{"formula": "MFM capacitor at 0 V (ferroelectric: tetragonal P4mm KNbO3 (001), both electrodes: Pd (001))", "case": "16 cation planes thick, ending in NbO2 below and KO above, fcc Pd strained to fit the film, abrupt single-domain model, polarized toward the top interface, at the interface that the polarization points toward", "xc": "r²SCAN+rVV10", "remark": "not checked against measurements", "areal density of contacts between oxygen in the film and palladium in the electrode [per nm²]": 6.3, "smallest interatomic separation between film-side O and electrode-side Pd [angstrom]": 2.31, "⟨d⟩ of O(film)–Pd(electrode) contacts [angstrom]": 2.31, "areal density of contacts between potassium in the film and palladium in the electrode [per nm²]": 31.7, "smallest interatomic separation between film-side K and electrode-side Pd [angstrom]": 2.77, "⟨d⟩ of K(film)–Pd(electrode) contacts [angstrom]": 3.50}
{"formula": "MFM capacitor at 0 V (ferroelectric: tetragonal P4mm BaTiO3 (001), both electrodes: Pd (001))", "case": "16 cation planes thick, ending in TiO2 below and BaO above, fcc Pd strained to fit the film, abrupt single-domain model, polarized toward the top interface, reached by spontaneous reversal from the opposite polarity, at the interface that the polarization points away from", "xc": "r²SCAN+rVV10", "remark": "not checked against measurements", "areal density of contacts between oxygen in the film and palladium in the electrode [per nm²]": 12.7, "smallest interatomic separation between film-side O and electrode-side Pd [angstrom]": 2.12, "⟨d⟩ of O(film)–Pd(electrode) contacts [angstrom]": 2.12, "areal density of contacts between titanium in the film and palladium in the electrode [per nm²]": 25.4, "smallest interatomic separation between film-side Ti and electrode-side Pd [angstrom]": 2.98, "⟨d⟩ of Ti(film)–Pd(electrode) contacts [angstrom]": 2.98}
{"formula": "a shorted capacitor of polar (Pca21) Hf0.5Zr0.5O2 (001) between Pd(111) electrodes", "case": "8 cation planes thick, ordered alloy, fcc Pd strained to fit the film, abrupt single-domain model, polarization counted from cubic fluorite, at the interface that the polarization points away from", "xc": "r²SCAN+rVV10", "remark": "not checked against measurements; the electrode is strained by up to 5.4%", "areal density of contacts between oxygen in the film and palladium in the electrode [per nm²]": 15.1, "smallest interatomic separation between film-side O and electrode-side Pd [angstrom]": 2.14, "⟨d⟩ of O(film)–Pd(electrode) contacts [angstrom]": 2.16, "areal density of contacts between hafnium in the film and palladium in the electrode [per nm²]": 7.6, "smallest interatomic separation between film-side Hf and electrode-side Pd [angstrom]": 2.96, "⟨d⟩ of Hf(film)–Pd(electrode) contacts [angstrom]": 3.25}